DFT results

- Al5PAs4 (R3m), (11-20) surface plane, 8.0 Å slab: PBE+D3 (remark: doubtful: it includes the strain energy of another functional's geometry) γ_surf 0.92 J/m^2
- NaLaTi2O6 (sodium lanthanum titanate) (I-42m), (100) surface plane, 8.2 Å slab: PBE calculated E_gap 2.28 eV
- yttrium holmium nitride (YHoN2) (P4/mmm): HSEsol total magnetic moment per atom 1.00 μ_B/atom
- CuPt-ordered InGaP2 (R3m): PBE calculated E_gap 0.53 eV [lab value: band gap = 1.8 eV (CuPt-ordered, 298 K, approximate, spontaneously ordered sample)]
- TiMoAl6 (C2/m), (010) surface, 7.6 Å film: rev-vdW-DF2 N(E) within ~0.2 eV of EF 0.646 states/eV per atom
- orthorhombic palladium monosilicide, Ga dopant on a Si site (Ga(Si)), with 25% gallium: r²SCAN+rVV10 N(E) within ~0.4 eV of EF 0.228 states/eV per atom
- MnP-type CrP (Pnma): PBEsol E_f -0.65 eV/atom [lab value: formation enthalpy = -106.7 kJ/mol (298 K)]
- spinel titanium disulfide, (001) surface plane, 12.0 Å slab: LDA E_vac − EF 6.06 eV
- AsN (arsenic nitride) (Cmc2_1), freestanding sheet, 1 monolayer: rev-vdW-DF2 E_vac − E_VBM 5.29 eV
- BaSrHf2O6 (Imm2): MACE-MPA-0 (machine-learned potential) average volume per atom 14.4 Å³ per atom
- Sn3Ge3P7N (P-6): PBEsol calculated E_gap 0.00 eV
- sudburyite (palladium antimonide) (P6_3/mmc), neutral Sb-on-Pd antisite (Sb(Pd)), 32-atom supercell: r²SCAN N(E) within ~0.4 eV of EF 0.418 states/eV per atom
- HfTiO4 (hafnium titanate) (P2/c), (001) surface plane, 5.0 Å slab: HSEsol calculated E_gap 4.46 eV [lab value: HfTiO4 (orthorhombic, Pbcn): optical gap = 3.42 eV (film, as deposited, indirect allowed transition, XPS Hf:Ti 0.48:0.52, optical absorption)]
- platinum silicide (Pt2Si3) (P6_3/mmc), (0001) surface plane, 18.2 Å slab: MACE-MPA-0 (machine-learned potential) γ_surf 1.31 J/m^2
- CdGeN2 (P3m1), (11-20) surface, 8.2 Å film: PET-OMat-S (machine-learned potential) γ_surf 0.52 J/m^2
- rhenium nitride (Re2N) (P6_3/mmc), neutral interstitial B (B(i)), 24-atom supercell: PBE N(E) within ~0.4 eV of EF 0.390 states/eV per atom
- Ag3O4 (silver(II,III) oxide) (P2_1/c), Au dopant on an Ag site (Au(Ag)) (site 2 of 2), with 8.33% gold: PBEsol lattice parameter a 3.652 angstrom, unit-cell edge length b 9.134 angstrom, c-axis length 5.643 angstrom, average nearest-neighbor distance at the 4-coordinate dopant site 1.995 angstrom, atomic volume change ΔΩ/Ω0 0.528 %
- CaHfNP (R3m): PET-OMat-S (machine-learned potential) softest optical mode frequency at q = 0 (negative if unstable) 116.2 cm-1
- molybdenum gallium silicide (MoGaSi) (P3_212): PET-OMAD-S (machine-learned potential) shear modulus (VRH average) 113.9 GPa, Young's modulus (Voigt–Reuss–Hill average) 281.1 GPa, elastic stiffness c11 322.6 GPa, elastic stiffness c12 76.11 GPa, elastic stiffness c13 104.9 GPa, elastic stiffness c33 379.5 GPa
- zirconium titanium silicide (ZrTiSi2) (Pmn2_1): PET-MAD-S 1.6 (machine-learned potential) average volume per atom 16.3 Å³ per atom
- YAlO3 (R-3c), N substituting for O, 16.7% N: r²SCAN total spin magnetic moment of the cell 1 Bohr magnetons
- intermetallic ZrW2 (Fd-3m), neutral Zr vacancy (V(Zr)), 24-atom supercell: BLYP N(E) within ~0.4 eV of EF 0.761 states/eV per atom
- In2GaP2Sb (P3m1), (11-20) surface plane, 6.4 Å slab: HSE06 electron affinity χ 4.34 eV
- WMoS2Se2 (Cm), freestanding sheet, 1 monolayer: PBEsol E_vac − E_VBM 5.51 eV
- hafnium tin oxide (HfSnO4) (P-42_1m), (100) surface plane, 9.7 Å slab: PBE electron affinity χ 5.45 eV
- ZrMoIr2Si2 (Pmn21), Ni substituting for Ir (site 1 of 2), 1 in 8: r²SCAN N(E) within ~0.4 eV of EF 0.474 states/eV per atom
- Mg3Zn3S2Se3Te (Pm): r²SCAN crystallographic density Dx 3.982 g/cc, ⟨dNN⟩ 2.444 angstrom, lattice parameter a 7.102 angstrom, unit-cell edge length b 4.087 angstrom, c-axis length 10.02 angstrom, β (conventional cell) 90.32 °
- TiSnO4 (Pmn21), (100) surface, 4.6 Å film: PBEsol+U calculated E_gap 1.66 eV
- Sn2GeSi (R3m), (11-20) surface, 6.4 Å film, hydrogen-capped: PBEsol surface formation energy with respect to the bulk and H2 molecules 0.361 J/m^2
- BiSbSeTe2 (R3m), sheet, 3 layers: r²SCAN (remark: doubtful) electron affinity χ 4.35 eV
- Mn2SbPSe6 (R3), freestanding sheet, number of layers: 2: r²SCAN+rVV10 (remark: doubtful) E_vac − EF 4.83 eV
- GeSi2C2Sn (I-4m2), (100) surface plane, 6.9 Å slab: WC N(E) within ~0.2 eV of EF 0.257 states/eV per atom